First-principles data

[time-dependent r²SCAN] columbite-type MgNb2O6: main EELS peak energy (TDDFT) = 25.2 eV
[time-dependent r²SCAN] monoclinic Na2ZnSi2O6 (space group C2/c): main EELS peak energy (TDDFT) = 21.5 eV
[time-dependent r²SCAN] hexagonal GdPd2Al3 (space group P6/mmm): main EELS peak energy (TDDFT) = 16.5 eV
[time-dependent LDA] monoclinic Sc2Fe2Si2C (space group C2/m): main EELS peak energy (TDDFT) = 18.9 eV